Calculated properties

| Formula | Case | Functional | Remark | Result |
|---|---|---|---|---|
| amorphous HfO2 surface bearing 6.7 OH groups per nm² | reaction GaCl3 → GaCl2* + Cl* at a full inhibitor layer of (dimethylamino)trimethylsilane (bound by SiMe3(NMe2) + H* → SiC3H9* + C2H7N; 2.5 per nm²), at a gas pressure of 10 Pa, in a 1.19 nm² simulation cell | transition-state theory on r2SCAN+rVV10 | not checked against measurements; one patch of a glass that a learned potential made; with estimated vibrations | log10 A (s⁻¹), reaction from the adsorbed state, 250 °C 13.1; base-10 logarithm of the unimolecular rate constant from the adsorbed state in s⁻¹ at 250 °C 0.8 |
| W native oxide, modeled as a-WO3 with 4.1 OH/nm² | reaction O-H* + MoCl5 → O-MoCl4* + HCl at a full inhibitor layer of ethanol (bound by EtOH + OH* → C2H5O* + H2O; 3.4 per nm²), less one molecule per cell,, at a gas pressure of 10 Pa, in a 1.46 nm² simulation cell | transition-state theory on r2SCAN+rVV10 | not checked against measurements; a lower path may exist; from a constrained structure, not a true saddle; one patch of a glass that a learned potential made; the products lie above the transition state; with estimated vibrations | log10 A (s⁻¹), reaction from the adsorbed state, 400 °C 13.6; base-10 logarithm of the unimolecular rate constant from the adsorbed state in s⁻¹ at 400 °C 5.2 |